First-principles data

formula & space group & case & functional & remark & result \\
\hline
La3Ga2Al2Cl (lanthanum gallium aluminum chloride) & #8 & uniaxial strain ∥ [010]: -0.8% & RPBE & - & electronic DOS in a window of about ±0.4 eV centered on the Fermi energy 0.422 states/eV per atom \\
Mg2MoAs2F & #187 & - & PET-MAD-S 1.6 (machine-learned potential) & without LO-TO splitting & highest-frequency Γ mode without LO–TO splitting 607 cm⁻¹ \\
cesium tetrachloroplatinate (Cs2PtCl4) & #123 & - & PET-OMAD-S (machine-learned potential) & - & lowest q = 0 optical phonon frequency ν_opt (minus sign if imaginary) 52.72 cm⁻¹ \\
Cd2Hg2S3Se & #156 & - & PET-OMat-S (machine-learned potential) & - & average volume per atom 27.5 Å³/atom \\
La2ZrN2S2 & #187 & - & GGA-PBE & - & theoretical density 5.279 g/cm³; mean nearest-neighbour distance 2.515 Å; unit-cell edge length a 3.722 Å; c-axis length 12.09 Å; La-site bond length averaged over the 7 nearest neighbours 2.803 Å \\
Cs2CdSeSO6 & R3m & at 4.5 GPa & r²SCAN & - & electron effective mass 0.71 m0 \\
HfSnS2Se2 & - & sheet, -2% uniaxial strain in its plane, at right angles to a shortest lattice vector & MS2 & doubtful & CBM depth below vacuum 6.09 eV \\
Cu-Ni-Al compound Cu2NiAl & #216 & 10 GPa & GGA-PBE & - & unit-cell edge length a 5.674 Å; theoretical density 7.736 g/cm³; mean nearest-neighbour distance 2.457 Å; Al-site bond length averaged over the 8 nearest neighbours 2.457 Å \\